Compound & Functional & Remark & Valence band offset (film relative to the substrate) [eV] & Conduction band offset (film relative to the substrate) [eV] & lab value \\
\hline
perovskite CaSnO₃ (010)/SrZnF₄ (001) heterojunction & r2SCAN+rVV10 with HSE06 band edges & - & 1.64 & -1.81 & - \\
Li₂Se (111)/Na₃P (0001) heterojunction & r2SCAN+rVV10 with HSE06 band edges & - & -1.19 & 1.33 & - \\
P-3m1 MgI2(0001) on P-3m1 HfS2(0001) & r2SCAN+rVV10 with HSE06 band edges & - & 0.0336 & 2.33 & - \\
PbI₂ (0001) [4H polytype]/hexagonal CdS (101̄0) heterojunction & r2SCAN+rVV10 with HSE06 band edges & - & 0.0782 & 0.0856 & - \\
KF (100)/c-BN (110) heterojunction & r2SCAN+rVV10 with HSE06 band edges & - & -3.93 & -1.32 & - \\
Ba₂MgWO₆ (110)/CdTe (110) heterojunction & r2SCAN+rVV10 with HSE06 band edges & - & -2.34 & 0.656 & - \\
CaAl₄O₇ (100)/ZnSe (100) heterojunction & r2SCAN+rVV10 with HSE06 band edges & - & -1.99 & 1.54 & - \\
MgBr₂ (0001)/Cs₂HgO₂ (001) heterojunction, coincidence cell 2 & r2SCAN+rVV10 with HSE06 band edges & - & -4.21 & -2.16 & - \\
CaSe (100)/cubic GeTe (100) heterojunction, coincidence cell 2 & r2SCAN+rVV10 with HSE06 band edges & - & -1.27 & 1.29 & - \\
LuPO₄ (110)/CuInO₂ (011̄2) heterojunction, coincidence cell 2 & r2SCAN+rVV10 with HSE06 band edges & - & -3.51 & 3.09 & - \\
MgO (100)/LaOS (201) heterojunction & r2SCAN+rVV10 with HSE06 band edges & - & -1.68 & 2.49 & - \\
CaCN₂ (011̄2)/hexagonal GaN (112̄0) heterojunction & r2SCAN+rVV10 with HSE06 band edges & - & 0.215 & 1.87 & - \\
P4/nmm LaOCl(001) on I4/mmm Na4OI2(001) & r2SCAN+rVV10 with HSE06 band edges & - & -2.50 & -0.626 & - \\
KBr (100)/Bi₁₂GeO₂₀ (100) heterojunction & r2SCAN+rVV10 with HSE06 band edges & - & 0.120 & 2.27 & - \\
P3121 BeF2(10-11) on Fm-3m Mg2Sn(110) & r2SCAN+rVV10 with HSE06 band edges & - & -7.98 & 3.05 & - \\
trigonal La₂O₃ (0001)/YOF (0001) heterojunction, coincidence cell 3 & r2SCAN+rVV10 with HSE06 band edges & - & 1.12 & -0.265 & - \\
ZnPdF₆ (011̄2)/trigonal SiO₂ (101̄0) heterojunction & r2SCAN+rVV10 with HSE06 band edges & - & -0.163 & -4.13 & - \\
AlN (101̄0)/CaTe (100) heterojunction & r2SCAN+rVV10 with HSE06 band edges & - & -1.66 & 1.96 & - \\
TiO₂ (112) (I4₁/amd)/hexagonal GaN (112̄0) heterojunction & r2SCAN+rVV10 with HSE06 band edges & - & -1.28 & -0.890 & the interface of GaN with TiO2: valence band offset = 0.09 eV (GaN's edge is the higher, oxidised Ti film, XPS), conduction band offset = 0.34 eV (GaN's edge is the higher, oxidised Ti film, XPS) \\
ZnGa₂O₄ (110)/MgB₇ (010) heterojunction & r2SCAN+rVV10 with HSE06 band edges & - & -3.40 & -1.13 & - \\
P63/m Ca5P3O12F(11-20) on P21/c HfO2(10-1) & r2SCAN+rVV10 with HSE06 band edges & - & -0.895 & 0.984 & - \\
ZnSe (110)/NaHoS₂ (101̄4) heterojunction, coincidence cell 2 & r2SCAN+rVV10 with HSE06 band edges & 4f levels left out & 0.717 & -0.0521 & - \\
trigonal SiO₂ (101̄0)/Lu₂WO₆ (101) heterojunction & r2SCAN+rVV10 with HSE06 band edges & - & -0.208 & 2.91 & - \\
P63/mmc MoSe2(0001) on P-3m1 AgScSe2(10-10) & r2SCAN+rVV10 with HSE06 band edges & - & 0.350 & 0.400 & - \\